Within DFT-r2SCAN, gallium aluminum phosphide (GaAl2P3) (Cc, monoclinic) is found to have a strongest IR peak position of 437 1/cm, an integrated IR intensity (strongest peak) of 713 km/mol, a total integrated IR intensity of 2683 km/mol and a highest polar LO phonon frequency of 484 1/cm.
CuC6N2H4SCl (Ima2, orthorhombic) was studied in r2SCAN+rVV10 and r2SCAN, where its strongest IR peak position equals 1349 1/cm, its integrated IR intensity (strongest peak) equals 167 km/mol, its total integrated IR intensity equals 1040 km/mol and its highest polar LO phonon frequency equals 3203 1/cm.
Within r2SCAN+U and HSE06, nickel uranium oxide (NiU3O10) (P-1, triclinic) is found to have a strongest IR peak position of 721 1/cm, an integrated IR intensity (strongest peak) of 2811 km/mol, a total integrated IR intensity of 15549 km/mol and a highest polar LO phonon frequency of 925 1/cm.
Within r2SCAN+rVV10 and HSE06, RuC4O4F6 (P-1, triclinic) is found to have a strongest IR peak position of 1638 1/cm, an integrated IR intensity (strongest peak) of 804 km/mol, a total integrated IR intensity of 4788 km/mol and a highest polar LO phonon frequency of 1668 1/cm.